{"formula": "bare α-quartz SiO2(0001), closed by siloxane bridges", "case": "etch step (*O)4Si + HF(g) → (*O)3SiF + *OH (HF breaking the Si-O back bond), 1.44 nm² surface cell", "xc": "r2SCAN+rVV10", "remark": "this method missed its lab check on barriers; a higher saddle may lie on the way", "activation barrier (from the adsorbed state) [eV]": 1.72, "transition-state energy (relative to the separated reactants) [eV]": 1.46, "reverse barrier (from an intermediate) [eV]": 0.53}
{"formula": "LaIr2Si2", "sg": "P4/nmm", "case": "r2SCAN structure", "xc": "LAK", "ballistic conductance per area (across the (001) plane) [×10¹⁵ S/m²]": 0.229, "ballistic conductance per area (across the (100) plane) [×10¹⁵ S/m²]": 0.568, "ballistic conductance per area (across the (110) plane) [×10¹⁵ S/m²]": 0.566, "ballistic conductance per area (across the (101) plane) [×10¹⁵ S/m²]": 0.549, "ballistic conductance per area (across the (111) plane) [×10¹⁵ S/m²]": 0.553}
{"formula": "bond-breaking step N2H4* → NH2NH* + hydrogen adatom on ruthenium (0001) with a preadsorbed NH density of 9.8 nm⁻²", "case": "surface cell area 1.02 nm²", "xc": "RPBE//rev-vdW-DF2", "remark": "not checked against measurements; the layer rearranges into a higher form than its reference, and a lower one may exist", "reaction energy (each species adsorbed separately) [eV]": 0.76}
{"formula": "amorphous 4:2:3 indium-gallium-zinc oxide", "case": "Zn atom (bonded to 4 O at 1.92 to 2.10 Å), undefected host, quenched structure no. 2", "xc": "HSE06 on r2SCAN geometries", "remark": "such values missed their lab check; a learned potential made the glass", "quadrupole coupling C_Q of ⁶⁷Zn [MHz]": 28.1}
{"formula": "near-interface H-decorated C_Si defect in the polar-face SiO2/4H-SiC stack", "case": "5.8 Å inside 4H-SiC from interface 1, SiO2/4H-SiC on the (0001) Si face", "xc": "HSE06 hybrid DFT", "remark": "one site in one model; the passivant doesn't stay bonded at the defect; this method missed its lab check", "transition level above valence band of 4H-SiC (+1/0) [eV]": 1.50, "transition level above valence band of 4H-SiC (0/-1) [eV]": 2.75}
{"formula": "an isolated pair of neutral Cr and Kr atoms", "case": "lowest electronic state found, positive if the Kr end is positive", "xc": "scalar-relativistic r2SCAN", "dipole moment (1.2 Å apart) [D]": -0.69, "dipole moment (1.3 Å apart) [D]": -0.76, "dipole moment (1.4 Å apart) [D]": -0.60, "dipole moment (1.5 Å apart) [D]": -0.30, "dipole moment (1.6 Å apart) [D]": 0.16, "dipole moment (1.8 Å apart) [D]": 3.86}
{"formula": "gas-phase dissociative electron attachment e⁻ + HfCl3(NHtBu) → HfCl2(NHtBu)⁻ + Cl", "xc": "B2GP-PLYP-D3(BJ)//ωB97X-D3(BJ)", "remark": "not checked against measurements", "thermochemical threshold energy at 0 K [eV]": 4.46}
{"formula": "two-atom system of uncharged Zn and Sn in free space", "case": "most stable electronic state found within the spin-unrestricted approach", "xc": "scalar-relativistic r2SCAN", "net number of unpaired spins (2.4 Å apart)": 2}
{"formula": "two-atom system of uncharged Co and Se in free space", "case": "lowest state found, head-on (180° c.m. scattering), c.m. energies", "xc": "scalar-relativistic Hartree-Fock", "remark": "not checked against measurements", "distance of closest approach (at 1 eV) [Å]": 1.880, "distance of closest approach (at 3 eV) [Å]": 1.748, "distance of closest approach (at 10 eV) [Å]": 1.522, "distance of closest approach (at 30 eV) [Å]": 1.280, "distance of closest approach (at 100 eV) [Å]": 1.012, "distance of closest approach (at 300 eV) [Å]": 0.791}
{"formula": "periodic (001) heterostructure of rutile-structured TiO2 and GeO2", "case": "3 and 3 cation planes in turn, stress-free, space group Amm2, the ideal rutile cell's axes a ≤ b, single domain at 0 K and fixed strain", "xc": "DFT-LDA", "remark": "the same calculation in r2SCAN+rVV10 missed its lab check; the cell is polar, so this may be a frozen ferroelectric's response; undoped rutile TiO2 comes out much too soft", "mean static permittivity": 37.3, "static permittivity normal to the layers": 25.4, "static permittivity along a": 43.3, "static permittivity along b": 43.3, "static permittivity along c": 25.4}
{"formula": "Ge(100)-(2×1)-H phase with all dimers doubly occupied as H–Ge–Ge–H", "case": "band of the skeletal bend at N bonded to two C and Hf (mixed with the skeletal bend at Hf bonded to Ge and three N; the 2nd highest in wavenumber of 3 such; one mode per cell) at the reacting site after the step Ge-H* + Hf(NEtMe)4 → Ge-Hf(NEtMe)3* + HNEtMe, cell area 1.3 nm²", "xc": "DFT (PBEsol)", "remark": "not checked against measurements; the product may have lower forms; rough, from few k-points", "infrared intensity (per cell, summed over both in-plane directions) [km/mol]": 2.4}
{"formula": "1L CuInP2S6 (CuInP2S6 structure type)", "case": "Pup state at a biaxial strain of -2%, relaxed from a polar geometry", "xc": "r2SCAN+rVV10", "remark": "not checked against measurements", "calculated band gap [eV]": 2.22}
{"formula": "HfOsSi", "sg": "P-62m, #189", "xc": "TASK", "remark": "not checked against measurements; the lattice has imaginary phonons at 295 K in one or more functionals", "ballistic conductance per area (across the (0001) plane) [×10¹⁵ S/m²]": 0.797, "ballistic conductance per area (across the (10-10) plane) [×10¹⁵ S/m²]": 0.253, "ballistic conductance per area (across the (11-20) plane) [×10¹⁵ S/m²]": 0.251, "ballistic conductance per area (across the (10-11) plane) [×10¹⁵ S/m²]": 0.696, "ballistic conductance per area (mean over all planes) [×10¹⁵ S/m²]": 0.498}
{"formula": "amorphous 2:3:1 indium-gallium-zinc oxide", "case": "Zn atom (bonded to 4 O; 3.99 Å from the defect) at interstitial H (charge +1; as a hydroxyl; nearest metals In at 2.7 Å, In at 2.8 Å, In at 2.9 Å, In at 2.9 Å and In at 3.0 Å)", "xc": "r2SCAN meta-GGA", "remark": "not checked against measurements; a learned potential made the glass; without the cell's charged background, about 0.2 eV higher per unit of positive charge; with the core hole its sign may differ", "initial-state Zn 1s binding-energy shift (relative to its element's mean in the defect-free film) [eV]": 0.35, "initial-state Zn 1s binding-energy shift (relative to the same atom without the defect) [eV]": 0.07}
{"formula": "interstitial O in amorphous InGaZnO4 (cooling rate of 270 × 10¹² K/s)", "case": "at a site where it rests at charge 0 as a peroxide ion, with O bonded to In at 2.16 Å, In at 2.19 Å, Zn at 2.37 Å, and O bonded to Zn at 1.96 Å, Zn at 2.06 Å, Fermi level at the conduction band minimum, against ½O2", "xc": "r2SCAN meta-GGA", "remark": "a learned potential made the glass; not checked against measurements, and a related check on crystals missed; a single hole may be bound too weakly; one site in one model; a lower form of another sort isn't counted", "formation energy (charge -1) [eV]": -0.02}
{"formula": "isolated K atom on defective free-standing ML InSe (one V_Se, upper face)", "xc": "rev-vdW-DF2 on r2SCAN+rVV10 geometries", "remark": "not checked against measurements", "barrier to pass through the sheet from where it lands (from above) [eV]": 2.85, "barrier to pass through the sheet from where it lands (from below) [eV]": 3.10}
{"formula": "two-atom system of uncharged Te and Hf in free space", "case": "lowest state found, head-on (180° c.m. scattering), c.m. energies", "xc": "scalar-relativistic PBE0", "remark": "not checked against measurements", "distance of closest approach (at 300 eV) [Å]": 0.991, "distance of closest approach (at 1000 eV) [Å]": 0.740, "distance of closest approach (at 3000 eV) [Å]": 0.546}
{"formula": "amorphous Al2O3 with 7.2 OH per nm²", "case": "reaction O-[C3H7Cl2Si]* + MoCl5 → O-MoCl4* + [C3H7Cl2Si]Cl at a full inhibitor layer of trichloro(propyl)silane (bound by Si(nPr)Cl3 + H* → SiC3H7Cl2* + HCl; 2.7 per nm²), 1.11 nm² cell, gas at 10 Pa", "xc": "transition-state theory on rev-vdW-DF2//r2SCAN+rVV10", "remark": "not checked against measurements; one patch of a glass that a learned potential made; the slab has a lower form; with estimated vibrations", "log10 of the rate constant of the reaction from the adsorbed state in s⁻¹ (400 °C)": -1.3}
{"formula": "elementary step Si2H6(ad) → SiH3SiH2(ad) + H(ad) on acac-modified Rh(111) (ligand density 1.9 nm⁻²)", "case": "1.57 nm² cell, acac: acetylacetonate", "xc": "optB88-vdW//rev-vdW-DF2", "remark": "the same calculation in rev-vdW-DF2 missed its lab check on clean surfaces' barriers; a bond is so stretched that an adsorbate may be little more than its pieces; an adsorbed state may be short-lived; the saddle is mainly another motion than the bond's breaking", "reverse activation barrier from the separately adsorbed products [eV]": 4.07}
{"formula": "CoSi2", "sg": "Fm-3m, #225", "case": "H substituting for Si in an off-center position", "xc": "RPBE", "remark": "not checked against measurements", "formation energy relative to that of H's most stable site (extreme Co-rich limit, where a native defect costs no energy) [eV]": 0.97, "formation energy relative to that of H's most stable site (extreme Si-rich limit, where a native defect costs no energy) [eV]": 1.42, "formation energy relative to that of H's most stable site (chemical potentials midway between their two extremes) [eV]": 1.19}
{"formula": "C2H2(ads) → CHC(ads) + H(ads) on NiAl(110) with mixed Al/Ni termination", "xc": "harmonic transition-state theory on rev-vdW-DF2", "remark": "this method missed its lab check on barriers", "log10 of the forward rate constant in s⁻¹ (200 °C)": -0.3, "log10 of the forward rate constant in s⁻¹ (300 °C)": 2.1, "log10 of the forward rate constant in s⁻¹ (400 °C)": 3.8, "log10 of the backward rate constant in s⁻¹ (300 °C, per site at unit coverages)": 4.8, "log10 of the reaction probability per collision from the gas (300 °C)": 0.0}
{"formula": "clean Si(001)-(2×1) with one Ge atom in the nearest equivalent top-layer site not bonded to the reaction site", "case": "reaction Si2H6(g) → Si2H5* + H* (dissociative adsorption) at the two atoms of one dimer (bare Si and bare Si), 2.36 nm² surface cell", "xc": "r2SCAN+rVV10", "Si-Si distance at the transition state (a bond that the reaction forms) [Å]": 2.91, "H-Si distance at the transition state (a bond that the reaction forms) [Å]": 1.62, "Si-H distance at the transition state (a bond that the reaction breaks) [Å]": 1.69, "lower bound on the transition state's imaginary frequency [cm-1]": 139}
{"formula": "Nb", "sg": "Im-3m, #229", "case": "impurity-diffusion jump of one silver atom into a neighboring niobium vacancy, jump vector (0.5, 0.5, 0.5) in fractional coordinates, jump length 2.86 Å", "xc": "RPBE + a wind-force scattering model", "remark": "the same calculation in r2SCAN missed its lab check; its sign is often wrong in transition metals", "electron-wind coefficient K, the wind's effective charge times the resistivity (negative if pushed along the electron flow) (current along the jump) [μΩ cm]": 35}
{"formula": "the reaction CH3CH* + O* → CH3C* + OH* on Ir(211)", "xc": "rev-vdW-DF2", "remark": "this method missed its lab check", "activation barrier from the separately adsorbed reactants [eV]": 1.72}
{"formula": "Si(110) surface with Cl termination", "case": "reaction SiCl2(g) + Cl* → SiCl3* (insertion in a surface bond) at a surface Si atom, 1.25 nm² surface cell", "xc": "transition-state theory on r2SCAN+rVV10", "remark": "not checked against measurements; includes the strain of a crowded layer", "log10 of the rate of crossing the barrier in s⁻¹ (from the gas at 1 Torr, per free site, 400 °C)": -6.0, "log10 of the rate of crossing the barrier in s⁻¹ (from the gas at 1 Torr, per free site, 600 °C)": -4.4, "log10 of the rate of crossing the barrier in s⁻¹ (from the gas at 1 Torr, per free site, 800 °C)": -3.3, "log10 of the rate of crossing the barrier in s⁻¹ (from the gas at 1 Torr, per free site, 1000 °C)": -2.5, "log10 of the rate constant of crossing the barrier in s⁻¹ (from the adsorbed state, 400 °C)": 2.4, "log10 of the rate constant of crossing the barrier in s⁻¹ (from the adsorbed state, 600 °C)": 4.4}
{"formula": "GeSi3", "sg": "P-4m2", "case": "interstitial W, an ordered alloy", "xc": "HSE06 hybrid DFT", "remark": "a lower state may be missing; this method missed its lab check on levels", "zero phonon line (electron capture at charge +1) [eV]": 0.58, "relaxation energy (electron capture at charge +1) [eV]": 0.06, "emission peak if radiative (electron capture at charge +1) [eV]": 0.52, "emission width at 300 K (electron capture at charge +1) [eV]": 0.13}
{"formula": "additional H atom in a-W2N", "case": "averaged over cells", "xc": "r2SCAN meta-GGA", "remark": "not checked against measurements; a learned potential made the glass", "zero-point correction to the activation energy of permeation (from H2 gas) [eV]": 0.05}
{"formula": "GaN capped with SiO2 on its polar surfaces", "case": "Ga atom (bonded to 3 N at 1.87 to 1.88 Å; 2.4 Å from the defect's centre; 5.7 Å into the GaN from the interface at the Ga face (0001) of GaN) (the higher in binding energy of 2 such) at an N vacancy (charge +3; 5.9 Å into the GaN from the interface at the N face (000-1) of GaN) in a stack", "xc": "r2SCAN ΔSCF on HSE06 geometries", "remark": "atoms' shifts narrowly missed their lab check; one small model of the interface; not converged with the cell's size", "core-level Ga 2p binding-energy shift (relative to the same atom without the defect) [eV]": 1.68}
{"formula": "wurtzite AlN with Zn on 25% of the cation sites and Ti on 25% of the cation sites", "case": "stress-free, one quasi-random Al24Zn12Ti12N48 cell, single domain", "xc": "r2SCAN+rVV10", "remark": "not checked against measurements", "elastic constant C11 [GPa]": 312, "elastic constant C12 [GPa]": 142, "elastic constant C13 [GPa]": 127, "elastic constant C33 [GPa]": 268, "elastic constant C44 [GPa]": 86}
{"formula": "surface-bound CHCCHCCH on aluminum-terminated RuAl(100)", "xc": "r2SCAN+rVV10//rev-vdW-DF2", "remark": "the same calculation in rev-vdW-DF2 missed its lab check", "formation energy (against CH4(g) and H2(g)) [eV]": 7.48}
{"formula": "monoclinic HfO2", "sg": "P21/c, #14", "case": "complex of oxygen-site nitrogen and hafnium-site titanium (N_O–Ti_Hf), energetically preferred configuration in each charge state", "xc": "HSE06 hybrid DFT", "remark": "the supercell may bias an open shell's anisotropy; not checked against measurements", "lowest principal value of the elastic dipole (positive if it expands the crystal) (charge +2, Fermi level at the valence band top) [eV]": -7.2, "middle principal value of the elastic dipole (positive if it expands the crystal) (charge +2, Fermi level at the valence band top) [eV]": -3.9, "highest principal value of the elastic dipole (positive if it expands the crystal) (charge +2, Fermi level at the valence band top) [eV]": 1.4}
{"formula": "amorphous 3:2:1 indium-gallium-zinc oxide", "case": "O atom (bonded to 2 In and 1 Ga; 3.47 Å from the defect) at interstitial H (charge -1; as a hydroxyl; nearest metals In at 2.6 Å, In at 2.7 Å, In at 2.9 Å, In at 2.9 Å and Ga at 3.2 Å)", "xc": "r2SCAN meta-GGA", "remark": "such values missed their lab check; a learned potential made the glass; it may ionize in a larger cell; metals trap two of the electrons, and in HSE06 such forms are almost never as stable as charge +1; the sign means little, as η is near 1", "quadrupole coupling C_Q of ¹⁷O [MHz]": 4.71, "field-gradient asymmetry η": 0.96}